AM05 gives La₂Sc₄As₂S (space group Cm, #8) (remark: doubtful: it includes the strain energy of another functional's geometry) an energy of mixing from Sc6As2S and La6As2S in the C2/m structure of 76.45 meV/atom.